Computed values

According to DFT (PBEsol), W₃MoO₁₂ (space group P4mm, tetragonal) has an atomic volume of 13.9 Å3/atom.
According to SevenNet-l3i5 (machine-learned potential), FeCoPdNi (space group Pmmm, orthorhombic) (+3% uniaxial strain along [010]) has an atomic volume of 12.4 Å3/atom.
According to r2SCAN meta-GGA, BaSrSnTiO6 (space group Pmmm) has a calculated minimum direct band gap of 3.357 eV.
According to PBEsol+D3(BJ), H₂ZnSO₅ (space group P1̄, triclinic) (-3.6% biaxial strain in the (100) plane) has a calculated VBM–CBM gap of 4.86 eV.
At the DFT (PBE) level, Mg5In (space group P-62m) (+0.75% uniaxial strain along [0001]) (remark: doubtful) shows a mean density of states in a window of roughly ±0.2 eV centred on EF of 0.459 states/eV per atom.
As measured, MnAl (τ, P4/mmm) has an ordered moment of 1.94 μB (for Mn). At the LDA (VWN) level, L10 MnAl shows a mean density of states in a window of roughly ±0.2 eV centred on EF of 0.582 states/eV per atom, a mean Fermi velocity ⟨vF⟩ of 4.425 10⁵ m/s, a spin polarization around the Fermi energy of -38.14 % and a largest atomic spin magnetic moment of 2.237 Bohr magnetons.
According to MACE-MPA-0 (machine-learned potential), Ba₃PbS₄ (space group Pm3̄m, cubic) has a lowest q = 0 optical phonon frequency ν_opt (minus sign if imaginary) of -119.4 cm^-1.
At the MACE-MPA-0 (machine-learned potential) level, Li₆O₂ClBr (space group P4/mmm, tetragonal) (+3.6% uniaxial strain along [001], other dimensions held) shows an E_strain of 4.316 meV per atom and a σ (uniaxial, tension positive) of 2.893 GPa.
At the DFT (PBEsol) level, SnC₃ (space group P4̄m2, tetragonal) shows a calculated minimum direct band gap of 0.557 eV.
At the DFT (PBEsol) level, Ge₂BiSbTe₅ (space group P1, triclinic) (P1 order with 33% unlike pairs) (remark: doubtful: the cells may differ in a second way, such as a distortion that only some of them made, so their differences needn't come from the stated change) shows a ΔE vs. Cm order of -2.369 meV per atom.
At the revPBE+D3 level, CdZn₂Te₃ (space group C222₁, orthorhombic) (+1.5% biaxial strain in the (100) plane) shows an electron effective mass of 0.08 m₀.
According to DFT-LDA, WReS₂Se₂ (space group P3m1, trigonal) has a mean density of states in a window of roughly ±0.2 eV centred on EF of 0.607 states/eV per atom.